[r2SCAN] ordered Ta0.5Nb2.5Ru2 [C2/m, No. 12]: average net Bader charge per Ta atom = 0.91 e, average net Bader charge per Nb atom = 0.81 e, average net Bader charge per Ru atom = -1.24 e
[r²SCAN+rVV10] K2Ag2TeSe4 [C2/m, No. 12]: σ_abs/V for a small spherical nanoparticle in water at λ = 400–700 nm = 12 μm²/μm³, σ_abs/V for a small spherical nanoparticle in water at λ = 700–1350 nm = 1.2 μm²/μm³
[r2SCAN] ZrNiBN [P4/nmm, No. 129]: incompressibility = 256 GPa
[r2SCAN] Sc2CuAl [Amm2, No. 38]: imaginary part of the interband dielectric function at 3 eV = 8.4, imaginary part of the interband dielectric function at 5 eV = 5.5
[r²SCAN+rVV10] AgICl2 [C2/m, No. 12]: m_e* at 20° from the ab-plane normal = 0.25 m_e, electron mass parallel to the b-axis = 0.96 m_e, electron effective mass at 20° from the a axis = 3.2 m_e
[r2SCAN] scandium oxide (Sc2O3) [Pna2_1, No. 33]: DOS effective mass m_d* of the conduction band = 13 m_e, electron effective density of states (Nc) at 300 K = 1.2e+21 cm⁻³, energy separation to the next conduction band = 0.00 eV, effective hole mass = 4.9 m_e, valence band DOS mass = 3.8 m_e, valence-band effective DOS at 300 K = 1.9e+20 cm⁻³
[r²SCAN shifted to the HSE06 gap] KPN2 [I-42d, No. 122]: long-wavelength refractive index = 1.96, high-frequency dielectric constant ε_∞ = 3.83, n at 589 nm = 1.99, optical anisotropy Δn in the long-wavelength limit = 0.030, birefringence value (Δn) at λ = 589 nm = 0.033, Abbe number V_d = 40
[r²SCAN+U+rVV10] ordered Rb0.5K0.5MnBr3 [C2/c, No. 15]: average spin moment m_s per Mn site including the moments it induces = 5 μ_B
[r2SCAN] Mg8PdZn2 [C2/m, No. 12]: 4d orbital population per Pd atom (occupied states) = 9.7, palladium 4d band centre (filled states only, Fermi level at zero) = -3.34 eV, 3d orbital population per Zn atom (occupied states) = 10, zinc 3d band centre (filled states only, Fermi level at zero) = -7.55 eV
[HSE06] C12H12CuN2O8 [P-1, No. 2]: theoretical direct band gap = 4.16 eV
[r2SCAN] Sr4PtN [C2/c, No. 15]: Sr 4d PDOS at E_F (states/eV/Sr atom) = 0.43, Pt 5d PDOS at E_F (states/eV/Pt atom) = 0.081, N 2p PDOS at E_F (states/eV/N atom) = 0.25
[r2SCAN] CaIrInSn [C2/m, No. 12]: real dielectric function ε_1(633 nm) = 0.00, imaginary dielectric function ε_2(633 nm) = 13
[r2SCAN] Ti4Mo2Si5 [Ibam, No. 72]: average net Bader charge per Ti atom = 1.22 e, average net Bader charge per Mo atom = 0.03 e, average net Bader charge per Si atom = -0.99 e
[r2SCAN] V2Ni9As [P4/mmm, No. 123] (remark: metallic, and in good metals electrons carry most of the heat): ratio of bulk to shear moduli (K/G) = 2.47, v_l = 6.16 km s⁻¹, transverse wave speed c_T = 3.16 km s⁻¹, mean sound speed = 3.54 km s⁻¹, θ_D = 473 K, minimum phonon thermal conductivity = 1.4 W/m-K
[r2SCAN] Au9Sn [C2/m, No. 12]: density of states at the Fermi level = 0.29 per eV per atom
[r2SCAN] Nb3Mo3Si2 [R32, No. 155]: imaginary part of the interband dielectric function at 0.5 eV = 63, imaginary part of the interband dielectric function at 0.75 eV = 62, imaginary part of the interband dielectric function at 1 eV = 66, imaginary part of the interband dielectric function at 1.25 eV = 54, imaginary part of the interband dielectric function at 1.5 eV = 36, imaginary part of the interband dielectric function at 2 eV = 32
[r²SCAN+rVV10] K2Mg(CO3)2·4H2O [P21/c]: elastic modulus c46 = -0.2 GPa
[r2SCAN] SrNi4Ga6 [P-6m2, No. 187]: spectral extent of optical hyperbolicity = 0.00 eV, average interband dielectric loss factor ε″ over the 800–2500 nm band = 50
[r2SCAN] AgAsS [Pnma, No. 62]: S 3p-band center vs. VBM (occupied states) = -3.87 eV
[r²SCAN+rVV10] RbAgZrTe3 [P21/m]: effective mass of electrons = 0.66 m_e
[r2SCAN] ZrNi4Au [F-43m, No. 216]: reflectance dip wavelength = 440 nm, reflectance at the dip = 45 %
[r2SCAN] Mn3Ru [Immm], 99Ru Mössbauer spectrum: Ru isomer shift δ (vs. Ru metal) = -0.16 mm/s, signed quadrupole coupling constant (QCC) of Ru = 0.19 mm/s, main component V_zz of the EFG tensor at Ru = 2.40 ×10²¹ V/m², asymmetry parameter η of the Ru EFG tensor = 0.13
[r2SCAN] Ca4YPd5 [P4/mmm, No. 123]: volume per atom = 21.6 Å³ per atom
[r²SCAN+rVV10] C24H28Co2 [P-1]: average net Bader charge per Co atom = 0.72 e, average net Bader charge per C atom = -0.10 e, average net Bader charge per H atom = 0.03 e
[r2SCAN] CrIrSe4 [P2_1/c, No. 14]: density of states at the Fermi level with spin-orbit coupling = 0.38 per eV per atom
[r2SCAN] BaMg9In3 [C2/m, No. 12]: enthalpy of formation = -0.17 eV atom⁻¹
[r2SCAN] Y2ZrAlN [P4/mmm, No. 123]: optical reflectivity R at 450 nm = 53 %, optical reflectivity R at 550 nm = 54 %, optical reflectivity R at 633 nm = 55 %, optical reflectivity R at 650 nm = 54 %
[r2SCAN] ScTaRu [Cmcm]: unscreened Drude ħω_p = 4.22 eV, smallest eigenvalue of the unscreened plasma frequency tensor = 3.09 eV, lowest plasmon energy = 14.70 eV, total solar absorptance of an opaque surface = 43 %, light transmittance τ_v of a 10 nm layer = 16 %, spectral extent of optical hyperbolicity = 0.00 eV
[r²SCAN+rVV10] Na2TlGa3I6 [C2/m, No. 12]: first-neighbor distance r(Ga–I) = 3.12 Å, first-neighbor distance r(Na–I) = 3.17 Å, first-neighbor distance r(Tl–I) = 3.39 Å
[r2SCAN] Ba2Au4Zn3In [P-4m2]: 5p orbital population per Ba atom (occupied states) = 6.0, barium 5p band centre (filled states only, Fermi level at zero) = -13.77 eV, 5d orbital population per Au atom (occupied states) = 9.8, gold 5d band centre (filled states only, Fermi level at zero) = -4.69 eV, 3d orbital population per Zn atom (occupied states) = 10, zinc 3d band centre (filled states only, Fermi level at zero) = -7.45 eV
[r2SCAN] Li4Yb3Ge2N6 [C2/m]: bandgap calculated with spin–orbit coupling (SOC) = 0.00 eV
[r2SCAN] FeNi7Rh2 [P-1, No. 2]: enthalpy of formation = -0.04 eV atom⁻¹